Simulation summary

Task: estimate the rev-vdW-DF2 on r2SCAN+rVV10 geometries result for one NH3 molecule in amorphous SiO2 (at one cell's lowest site, centred 2.29 Å from the nearest atom of the undisturbed glass, closest contact H to O 1.88 Å) (remark: not checked against measurements; a learned potential made the glass).
Answer: solution energy E_sol (gas-phase reference, negative = bound) -0.53 eV